First-principles data

Calculations on the (100) surface of CuGaO2 (Pna21) with r²SCAN+U+rVV10 yield an ionization energy of 5.1 eV.
Calculations on the (131) surface of Pb2HgF6 (Cmce) with r2SCAN meta-GGA yield an ionization energy of 7.6 eV.
With r2SCAN meta-GGA, we obtain for a (0001)-oriented surface of Ga2V3S6 (P-3m1) an ionization energy of 4.0 eV.
Calculations on a (-121)-oriented surface of Mn2Al2O7 (P-1) with r2SCAN meta-GGA yield an ionization energy of 6.9 eV.
Calculations on a (103)-oriented surface of tetragonal BaCu2S2 with r2SCAN meta-GGA yield an ionization energy of 3.5 eV.
With r²SCAN+rVV10, we obtain for a (0001)-oriented surface of Tl2S (P-3m1) an ionization energy of 3.7 eV.
Calculations on a (011)-oriented surface of pseudobrookite Fe2TiO5 with r2SCAN meta-GGA yield an ionization energy of 5.9 eV.
Calculations on a (011)-oriented surface of Rb6As2TeSe3S4 (P21/m) with r2SCAN meta-GGA yield an ionization energy of 4.9 eV.
Calculations on the (001) surface of NaNi4O8 (C2/m) with r2SCAN meta-GGA yield an ionization energy of 4.0 eV.
Calculations on a (100)-oriented surface of CsRa4B3N6 (Im-3m) with r2SCAN meta-GGA yield an ionization energy of 1.5 eV.
With r²SCAN+rVV10, we obtain for a (100)-oriented surface of Bi2Mg10Te7 (P21) an ionization energy of 5.3 eV.
With r²SCAN+rVV10, we obtain for the (001) surface of Ag2MgSnSe4 (I-42m) an ionization energy of 5.4 eV.
Calculations on a (0001)-oriented surface of corundum-type Ga2O3 with r2SCAN meta-GGA yield an ionization energy of 7.0 eV.
Calculations on a (001)-oriented surface of CaHg3As6O18Br2 (P-1) with r²SCAN+rVV10 yield an ionization energy of 7.6 eV.
Calculations on a (110)-oriented surface of SrLaAlTiO6 (F-43m) with r2SCAN meta-GGA yield an ionization energy of 6.5 eV.
Calculations on a (001)-oriented surface of Ca2SnS4 (P-4) with r²SCAN+rVV10 yield an ionization energy of 6.0 eV.